Calculated properties

At the r2SCAN+rVV10 level, C14H10N2O [P-1] shows an electron band mass of 4.80 m_0. At the r2SCAN+rVV10 level, Au2BiTe [R-3m] shows an avg. Bader vol. (Au) of 23.9 Å³, an avg. Bader vol. (Bi) of 24.2 Å³ and an avg. Bader vol. (Te) of 25.5 Å³.